Calculated properties

Sr2Ni2GeN [Immm, no. 71] | r2SCAN+rVV10 | shear modulus of elasticity 40 GPa | modulus of elasticity 104 GPa
MgPd2 [Pnma] | DFT (r2SCAN) | shear modulus of elasticity 44 GPa | modulus of elasticity 119 GPa
Fe3GaB [C2/m, no. 12] | DFT (r2SCAN) | shear modulus of elasticity 78 GPa | modulus of elasticity 202 GPa
Ba3Pb2S7 [P2_1/c, no. 14] | r2SCAN+rVV10 | shear modulus of elasticity 14 GPa | modulus of elasticity 37 GPa